DFT results

crystal, symmetry, case, theory, remark, result
tetragonal Ca2TiVO6, "P4/mmm, tetragonal", -, LDA+U, -, average DOS within approximately ±0.2 eV of the Fermi level 0.157 states/eV per atom; degree of spin polarisation around E_F 99.99 %; largest single-site spin moment (m_max) 1.019 μ_B
rhombohedral KRbMn2O3, "R-3m, rhombohedral", under 3 GPa pressure, PBEsol+U, -, average DOS within approximately ±0.2 eV of the Fermi level 0.352 states/eV per atom; degree of spin polarisation around E_F 59.54 %; largest single-site spin moment (m_max) 4.262 μ_B
tetragonal PbSn4, "I-4m2, tetragonal", -, LDA, doubtful, average DOS within approximately ±0.2 eV of the Fermi level 0.131 states/eV per atom
trigonal Ge3C, "P3m1, trigonal", +1.2% (10-10) biaxial strain, PBEsol, -, average DOS within approximately ±0.2 eV of the Fermi level 0.159 states/eV per atom; strain energy 3.029 meV per atom; direction-averaged in-plane stress σ_ip (positive for tension) 2.401 GPa